Calculated properties

We ran DFT (r2SCAN) on monoclinic Al₂Ge₂O₇ (space group P2₁/c) (remark: has imaginary modes) and found that its most negative phonon frequency is -45 cm^-1, its phonon cutoff frequency is 1105 cm^-1 and its frequency of the uppermost LO branch as q → 0 is 1105 cm^-1.